Calculated properties

[DFT (r2SCAN)] Sm11Mg9Ni4 in Cmmm: energy of formation = -0.20 eV/atom
[DFT (r2SCAN)] Sc₃SiS₂ in No. 63: energy of formation = -1.70 eV/atom
[hybrid DFT (HSE06)] CdMnSnO₄ (cadmium manganese tin oxide) in No. 74: energy of formation = -1.60 eV/atom
[r²SCAN+D4] Y3C in C2/m: energy of formation = -0.27 eV/atom
[vdW-DF-cx] ScSe₃ (scandium selenide) in No. 11: energy of formation = -0.99 eV/atom
[DFT (r2SCAN)] MgPt₃O₆ (magnesium platinum oxide) in No. 65: energy of formation = -1.13 eV/atom
[DFT (r2SCAN)] YSb₁₅O₂₄ in No. 6: energy of formation = -1.51 eV/atom
[r²SCAN+rVV10] ScAsTe in No. 62: energy of formation = -1.14 eV/atom
[r²SCAN+U] ordered BaHf₀.₁₂₅Ti₀.₈₇₅O₃ in No. 107: energy of formation = -3.45 eV/atom
[r²SCAN+rVV10] Ca2AuP in P21/m: energy of formation = -1.09 eV/atom
[DFT (r2SCAN)] Sr₃CoN₃ (strontium cobalt nitride) in No. 176: energy of formation = -0.71 eV/atom
[DFT (r2SCAN)] KGdPdO₃ (potassium gadolinium palladium oxide) in No. 12: energy of formation = -2.18 eV/atom